Calculated properties

r2SCAN meta-GGA run on Si3Ge (space group P-4m2) in which B replaces 6.25% of the Ge atoms (7.5×10²⁰ cm⁻³), ordered alloy, periodic array of neutral dopants, at the undoped r2SCAN lattice, no spin-orbit coupling (remark: the same calculation in HSE06 missed its lab check) finished: rigid-band optical effective mass of the undoped host along the c axis at the same hole density = 0.343 m0, m*_opt ⊥ c (rigid-band model of the undoped host at the same hole density) = 0.344 m0
r2SCAN+rVV10 run on Si2N2O glass, reaction Si-O + HF → Si-F + H-O of one molecule with one Si-O bond, at one 1.64 Å bond picked as typical, with the attacked Si bonded to 1 O and 3 N, and the leaving O to 2 Si at an angle of 122° to the bond (remark: not checked against measurements; a learned potential made the glass) finished: reactant complex energy with respect to the isolated molecule and the empty glass = -0.07 eV
DFT (PBEsol) run on an SnS-type monolayer of GeS, at +1% biaxial strain, in a form with no polar shift, on the polar form's lattice (remark: not checked against measurements) finished: ΔE vs. the polar structure = 122.34 meV per 4-atom cell
PBEsol (partly with r2SCAN force constants) + T-matrix run on beta-CSi, S(C), charge +2 (remark: not checked against measurements; the defect's scattering is probably a little low; a weak resonance can come from the cell's size) finished: phonon frequency at the scattering resonance = 6.8 THz
ωB97X-D3(BJ) run on gaseous MoMeCl4⁺, triplet, rearranged, cation of: tetrachloro(methyl)molybdenum finished: Mo–C distance = 3.359 Å, shortest d(Mo–Cl) = 2.188 Å
r2SCAN meta-GGA run on a-In–Ga–Zn–O with cation ratio In:Ga:Zn = 3:1:2, O atom (bonded to 4 In; 2.97 Å from the defect) at interstitial H (charge -1; as H on metal; nearest metals In at 1.8 Å, In at 2.1 Å, Zn at 2.6 Å, Ga at 3.1 Å and In at 3.2 Å) (remark: not checked against measurements; a learned potential made the glass; usually not the lowest form at this charge; without the cell's charged background, about 0.2 eV higher per unit of positive charge; with the core hole its sign may differ) finished: initial-state contribution to the O 1s binding energy shift from the average over O atoms in the defect-free film = 0.03 eV, initial-state contribution to the O 1s binding energy shift, referenced to the same atom with no defect present = 0.20 eV
r2SCAN meta-GGA run on InAs (F-43m) with Sn on 1.56% of the In sites (2.8×10²⁰ cm⁻³), periodic array of neutral dopants, at the undoped r2SCAN+rVV10 lattice, no spin-orbit coupling (remark: not checked against measurements) finished: impurity potential seen by electrons 1.25 eV from EC at a crystal momentum transfer of 0.45 Å⁻¹ (rms matrix element × V_cell) = 160 eV Å³
HSE06 on r2SCAN geometries run on AlN (#186), wurtzite structure, in uniaxial strain normal to (10-10), lateral lattice held (remark: not checked against measurements) finished: ideal uniaxial strength at zero transverse strain (estimated at the strain where the r2SCAN stress peaks) = 47.0 GPa
harmonic transition-state theory on RPBE//rev-vdW-DF2 run on elementary step MoO2(CH3)I* + * → MoO2I* + CH3* on Mo(321) (remark: only an estimate, as no saddle converged) finished: log₁₀ of the forward rate constant kf (s⁻¹) at 200 °C = 7.7, log₁₀ of the forward rate constant kf (s⁻¹) at 300 °C = 8.8, log₁₀ of the forward rate constant kf (s⁻¹) at 400 °C = 9.5, log10 of the reverse rate constant in s⁻¹ at 300 °C, per site at unit coverages = 5.2
r2SCAN+rVV10 run on short-circuited Rh(001)/PbTiO3(001)/Rh(001) capacitor with a tetragonal P4mm film, 17 cation planes thick, ending in PbO, fcc Rh strained to fit the film, abrupt single-domain model, planes counted from the interface that the polarization points away from (remark: not checked against measurements) finished: out-of-plane polar cation–anion displacement in cation layer 13 = 0.47 Å, out-of-plane polar cation–anion displacement in cation layer 14 = 0.34 Å, out-of-plane polar cation–anion displacement in cation layer 15 = 0.47 Å, out-of-plane polar cation–anion displacement in cation layer 16 = 0.34 Å, out-of-plane polar cation–anion displacement in cation layer 17 = 0.47 Å
r2SCAN+rVV10 run on β-phase Si3N4(0001) with surface group densities of 6.0 nm⁻² (NH2) and 6.0 nm⁻² (NH), reaction N-H* + Ti(OiPr)4 → N-Ti(OiPr)3* + iPrOH (first ligand exchange), 1.50 nm² cell (remark: this method missed its lab check on barriers) finished: activation energy with respect to the adsorbed reactant = 0.77 eV, ETS − E(separated reactants) = -0.30 eV, Eb,rev referenced to the adsorbed products = 0.24 eV, overall barrier height, largest energy difference between any state and a later, higher one, counting desorption = 1.12 eV
r2SCAN meta-GGA run on a-In–Ga–Zn–O with cation ratio In:Ga:Zn = 10:1:1, In atom (bonded to 6 O; 2.56 Å from the defect) at interstitial H (charge -1; as a hydroxyl; nearest metals In at 2.6 Å, Zn at 2.6 Å, In at 2.7 Å, In at 2.8 Å and Zn at 2.9 Å) (remark: not checked against measurements; a learned potential made the glass; it may ionize in a larger cell; metals trap two of the electrons, and in HSE06 such forms are almost never as stable as charge +1; without the cell's charged background, about 0.2 eV higher per unit of positive charge; with the core hole its sign may differ) finished: initial-state contribution to the In 1s binding energy shift from the average over In atoms in the defect-free film = -0.11 eV, initial-state contribution to the In 1s binding energy shift, referenced to the same atom with no defect present = -0.08 eV
r2SCAN+rVV10 run on polar orthorhombic (Pca21) ZrO2 with Ge on 6.25% of the cation sites, (001) film at -1% biaxial strain, one quasi-random Zr30Ge2O64 cell finished: Z*(Ge), mean = 4.47 e, Z*(Zr), mean = 5.36 e, Z*(O), mean = -2.65 e
LAK on r2SCAN geometries run on amorphous In-Ga-Zn oxide (In:Ga:Zn = 3:1:1), O atom (bonded to 1 In and 3 Zn; 3.93 Å from the defect) at interstitial H (charge -1; as H on metal; nearest metals In at 1.9 Å, In at 2.1 Å, In at 2.9 Å, In at 3.2 Å and In at 3.7 Å) (remark: such values missed their lab check; a learned potential made the glass; usually not the lowest form at this charge; includes a lasting rearrangement of the glass) finished: ¹⁷O QCC (C_Q) = -3.09 MHz
a collision-limit estimate on PBE0-D3(BJ) run on gas-phase reaction GeMe3(dmp) → GeMe3 + dmp, dmp: 3-dimethylaminopropyl (remark: not checked against measurements) finished: upper bound on log10(k∞/s⁻¹) at 200 °C = -13.9, upper bound on log10(k∞/s⁻¹) at 300 °C = -7.9, upper bound on log10(k∞/s⁻¹) at 400 °C = -3.6
HSE06 on r2SCAN+rVV10 geometries run on a free-standing (100) film of 4 cation layers cut from polar orthorhombic (Pca21) HfO2, polar axis c, bare (remark: not checked against measurements; the k-mesh can miss a band edge) finished: E_vac − E_CBM(bulk) averaged over both faces = 2.54 eV
scalar-relativistic PBE0 run on isolated neutral Ga–Rh atom pair, lowest electronic state found, relative to the separate atoms (remark: not checked against measurements) finished: pair potential V(r) at r = 0.7 Å = 623.6 eV, pair potential V(r) at r = 0.8 Å = 375.1 eV, pair potential V(r) at r = 0.9 Å = 234.0 eV, pair potential V(r) at r = 1 Å = 147.6 eV, pair potential V(r) at r = 1.1 Å = 93.19 eV, pair potential V(r) at r = 1.2 Å = 58.10 eV
HSE06 hybrid DFT run on ordered Hf0.5Zr0.5O2 (#7), (v(O) + F(O)) complex, an ordered alloy, in its lowest form at each charge (remark: not checked against measurements) finished: V_rel (q = 0) = 0.1 Å^3
PBEsol on r2SCAN+rVV10 geometries run on rock-salt-structured MgO with Mg-site Be substitution (1 in 16 f.u.), (001) film clamped to the lattice of TiN, space group Cm, pseudocubic axes a ≤ b (remark: this method missed its lab check) finished: ion-clamped dielectric constant in the a direction = 3.21, b-axis optical permittivity = 3.21, optical permittivity ε∞ along c = 3.17
DFT (PBEsol) run on anatase polymorph of TiO2 with 1 Y and 1 Sb incorporated substitutionally at Ti sites for every 8 formula units, lowest arrangement found, stress-free, space group P1, the ideal anatase cell's axes a ≤ b (remark: not checked against measurements) finished: a = 3.789 Å, b lattice parameter = 3.841 Å, lattice constant c = 10.115 Å, V/Z = 36.81 Å^3, maximum lattice angle deviation from 90° = 0.4 deg
r2SCAN-D4//ωB97X-D3(BJ) run on gas-phase dissociative ionization e⁻ + SiHMeCl2 → SiHMeCl + Cl⁺ + 2 e⁻ (remark: not checked against measurements) finished: thermochemical threshold Eth(0 K) = 17.76 eV
DFT (PBEsol) run on hydroxylated wurtzite ZnO(0001) (5.6 bridging OH/nm²), band of the bend of OH bonded to three Zn (the lower in wavenumber of 2 such; one mode per cell) at the reacting site after the step O-H* + SiMe3(NMe2) → O-SiMe3* + HNMe2, 1.1 nm² cell (remark: not checked against measurements; the slab has an unscreened polarization field; the product may have lower forms) finished: out-of-plane IR intensity per cell = 2.7 km/mol
PW6B95-D3(BJ)//ωB97X-D3(BJ) run on the gas-phase protolysis Rh(cod)Cp + N2H4 → Rh(NH2NH)(cod) + CpH, cod: 1,5-cyclooctadiene (remark: the same calculation in ωB97M-V missed its lab check on activation energies; the saddle lies below the separated products) finished: enthalpy of the singlet transition state relative to the separated reactants at 298 K = 129.5 kJ/mol
PBE0-D3(BJ)/SMD//B3LYP-D4 run on aqueous cleavage of the Hf-O bond of Hf(OH)3-OTi(OH)3 (a cluster model of doped or mixed HfO2) by H3PO4, 3 further explicit waters, etchant at 1 mol/L, a path on which the metal first binds the new group (remark: this method missed its lab check; the metal has fewer neighbors than in many solids, so may react far more easily than its film; the metal may hold too few waters; ωB97M-V's barriers on metals are below measured ones; forms with a further bridge, which can be much lower, were left out) finished: ΔG‡ at 25 °C (maximum rise in G from the reactants or any prior minimum) = 72.1 kJ/mol, log₁₀(k_TST/s⁻¹) per bond (25 °C, [etchant] = 1 M) = 0.2